First-principles data

crystal; symmetry; case; theory; remark; total magnetic moment per atom [μ_B/atom]
orthorhombic CrVO4; -; +2.4% (010) biaxial strain; r2SCAN+rVV10; not the ground state; 0.5
RuCoNi2Al4; R-3m; -0.8% biaxial strain in the (0001) plane; DFT (PBE); -; 0.1
trigonal CoGe2; P-3m1, no. 164; -; DFT (PBEsol); -; 0.0
orthorhombic PdFe3; Cmmm, no. 65; -; LAK; -; 2.2
rhombohedral BiMn2SbO6; R3, no. 146; antiferromagnetic order between adjacent (0001) planes; SCAN; -; 0.2
CdCr2B2O7; Pmn21; -; DFT (r2SCAN); -; 0.5
orthorhombic FeGe2; Fmmm, no. 69; strained +1.5% in shear between [100] and [001]; DFT (PBEsol); -; 0.0
Co3Cu; P-6m2; -; DFT (LDA); -; 1.1
MnZnS2; Cm; -0.5% biaxial strain in the (001) plane; DFT (PBE); -; 0.0
FeCo2; P-3m1; -; DFT (PBEsol); -; 1.9
Ir2Co3; Immm; -1.5% biaxial strain in the (001) plane; DFT (PBE); -; 0.9
MoReS4; P-6m2; -; r2SCAN+rVV10; -; 0.2